crystal  system  method  remark  result
H-free amorphous silicon oxycarbide with 9 at.% C (Si42C10O64 model)  one Ne atom, at one cell's bottleneck, in a ring of 7 Si and 7 O atoms, centred 2.28 Å from the nearest atom of the undisturbed glass, closest contact Ne to O 2.43 Å  transition-state theory on r2SCAN+rVV10  not checked against measurements; the glass is a bond-switching model; uncertain by an order of magnitude or more; a real film may be far more permeable  log₁₀[P/(mol m⁻¹ s⁻¹ Pa⁻¹)] (that cell, dilute gas, 25 °C) -17.2; log₁₀[P/(mol m⁻¹ s⁻¹ Pa⁻¹)] (that cell, dilute gas, 200 °C) -15.9; log₁₀[P/(mol m⁻¹ s⁻¹ Pa⁻¹)] (that cell, dilute gas, 400 °C) -15.2; log₁₀[P/(mol m⁻¹ s⁻¹ Pa⁻¹)] (that cell, dilute gas, 900 °C) -14.5
hydrogenated amorphous carbon with 36 atomic percent hydrogen (simulated as C96H54)  one NH3 molecule  transition-state theory on rev-vdW-DF2 on r2SCAN+rVV10 geometries  not checked against measurements; the glass is a bond-switching model; may hold only below about 10^4 Pa; for the intact gas, which may also react with the glass; uncertain by an order of magnitude or more; a real film may be far more permeable  log10 of the permeability coefficient in mol/(m·s·Pa) at infinite dilution and 25 °C, median over 5 simulation cells -44.6
amorphous Si2N2O  one H2O molecule  transition-state theory on r2SCAN on r2SCAN+rVV10 geometries  not checked against measurements; a learned potential made the glass; for the intact gas, which may also react with the glass; uncertain by an order of magnitude or more; a real film may be far more permeable; in some cells the gas reacts beyond the saddle  log10 of the permeability coefficient in mol/(m·s·Pa) at infinite dilution and 200 °C, median over 5 simulation cells -48.8; log10 of the permeability coefficient in mol/(m·s·Pa) at infinite dilution and 400 °C, median over 5 simulation cells -39.2; log10 of the permeability coefficient in mol/(m·s·Pa) at infinite dilution and 900 °C, median over 5 simulation cells -29.5
Si40O40N18C10H14 model of amorphous SiOCN with 11 at.% hydrogen  one NH3 molecule, at one cell's bottleneck, in a ring of 8 Si, 1 C, 2 N and 5 O atoms, centred 2.03 Å from the nearest atom of the undisturbed glass, closest contact H to H 2.07 Å  transition-state theory on r2SCAN+rVV10  not checked against measurements; the glass is a bond-switching model; may hold only below about 10^1 Pa; uncertain by an order of magnitude or more; a real film may be far more permeable  log₁₀[P/(mol m⁻¹ s⁻¹ Pa⁻¹)] (that cell, dilute gas, 25 °C) -19.5
hydrogenated silicon nitride glass (SiN:H, H atomic fraction 20%) represented by Si44N62H26  one H2O molecule, at one cell's bottleneck, centred 0.76 Å from the nearest atom of the undisturbed glass, closest contact H to H 1.76 Å  transition-state theory on r2SCAN+rVV10  not checked against measurements; the glass is a bond-switching model; for the intact gas, which may also react with the glass; the gas reacts beyond the saddle; uncertain by an order of magnitude or more; a real film may be far more permeable  log₁₀[P/(mol m⁻¹ s⁻¹ Pa⁻¹)] (that cell, dilute gas, 200 °C) -45.1; log₁₀[P/(mol m⁻¹ s⁻¹ Pa⁻¹)] (that cell, dilute gas, 400 °C) -36.4
borophosphosilicate glass (Si28B6P4O75, B:P:Si = 3:2:14)  one triplet O2 molecule, at one cell's bottleneck, in a ring of 4 Si, 1 B, 2 P and 7 O atoms, centred 1.82 Å from the nearest atom of the undisturbed glass, closest contact O to O 2.43 Å  transition-state theory on r2SCAN+rVV10  not checked against measurements; the glass is a bond-switching model; the search can miss sites where the gas takes an electron or reacts; uncertain by an order of magnitude or more; a real film may be far more permeable  log₁₀[P/(mol m⁻¹ s⁻¹ Pa⁻¹)] (that cell, dilute gas, 25 °C) -34.0; log₁₀[P/(mol m⁻¹ s⁻¹ Pa⁻¹)] (that cell, dilute gas, 200 °C) -27.2; log₁₀[P/(mol m⁻¹ s⁻¹ Pa⁻¹)] (that cell, dilute gas, 400 °C) -23.7; log₁₀[P/(mol m⁻¹ s⁻¹ Pa⁻¹)] (that cell, dilute gas, 900 °C) -20.0
porous OSG (SiCOH) with CH3/Si = 2/3 (Si27C18O45H54 cell)  one CH4 molecule, at one cell's bottleneck, centred 2.39 Å from the nearest atom of the undisturbed glass, closest contact H to O 2.29 Å  transition-state theory on r2SCAN+rVV10  not checked against measurements; the glass is a bond-switching model; a lower path may be missing; the top is approximate, as no saddle converged; uncertain by an order of magnitude or more; a real film may be far more permeable  log₁₀[P/(mol m⁻¹ s⁻¹ Pa⁻¹)] (that cell, dilute gas, 25 °C) -12.2; log₁₀[P/(mol m⁻¹ s⁻¹ Pa⁻¹)] (that cell, dilute gas, 200 °C) -12.6; log₁₀[P/(mol m⁻¹ s⁻¹ Pa⁻¹)] (that cell, dilute gas, 400 °C) -12.8
normal-density amorphous SiO2 generated by bond switching  one NH3 molecule, at one cell's bottleneck, in a ring of 7 Si and 7 O atoms, centred 1.94 Å from the nearest atom of the undisturbed glass, closest contact H to O 1.79 Å  transition-state theory on r2SCAN+rVV10  not checked against measurements; the glass is a bond-switching model; uncertain by an order of magnitude or more; a real film may be far more permeable  log₁₀[P/(mol m⁻¹ s⁻¹ Pa⁻¹)] (that cell, dilute gas, 200 °C) -20.5; log₁₀[P/(mol m⁻¹ s⁻¹ Pa⁻¹)] (that cell, dilute gas, 400 °C) -19.2; log₁₀[P/(mol m⁻¹ s⁻¹ Pa⁻¹)] (that cell, dilute gas, 900 °C) -17.8